Simulation summary

In3AlAs3Sb in Pm, neutral In-on-Sb antisite, 32-atom cell, from the pure elements by optB88-vdW (remark: doubtful: it includes the strain energy of another functional's geometry) -> defect formation enthalpy ΔHf 1.32 eV
Sn5Ge4Si3 in Pm, neutral Si vacancy (next to 4 Sn), 24-atom cell, from the pure elements by optB88-vdW (remark: doubtful) -> defect formation enthalpy ΔHf 0.49 eV
In3AlN3As in P3m1, neutral N vacancy (site 3 of 3), 32-atom cell, μi = μi(pure element) by DFT (r2SCAN) -> defect formation enthalpy ΔHf 2.42 eV
Mn7CdO12 in Im-3, neutral Cd-on-Mn antisite (6-fold site), 40-atom cell, μi = μi(pure element) by DFT (r2SCAN) -> defect formation enthalpy ΔHf 2.94 eV